Calculated properties

| Formula | Space group | System | Method | Result |
|---|---|---|---|---|
| trigonal Zr4Sn2CN | P-3m1, no. 164 | - | PET-OMAD-S (machine-learned potential) | minimum optical phonon frequency ω_min at the Γ point (imaginary modes negative) 63.04 cm^-1 |
| TaMoN | P4/nmm | Zr substituting for Ta, 1 in 8 | rMS-RPBEl | DOS near E_F (about ±0.4 eV) 0.266 states/eV per atom |
| BaPdNiO4 | Imma | - | r2SCAN+rVV10 | highest spin moment of any atom 1.633 Bohr magnetons |
| tetragonal Ta4Mo3 | I4/mmm, no. 139 | - | GAM | DOS near E_F (about ±0.4 eV) 0.951 states/eV per atom |
| Co2ZnSi | Fm-3m | - | vdW-DF-cx | atomic volume 11 A^3/atom |
| orthorhombic FeNi2 | Cmcm, no. 63 | - | EAM (force field) | minimum optical phonon frequency ω_min at the Γ point (imaginary modes negative) 211.6 cm^-1 |
| MgZr2 | C2/m | (10-11) surface, 5.5 Å film | PBEsol | workfunction 3.6 eV |
| orthorhombic Sc2Si3 | Fdd2, no. 43 | (100) surface plane, 9.0 Å film | HSE06 | theoretical electronic band gap 0.0 eV |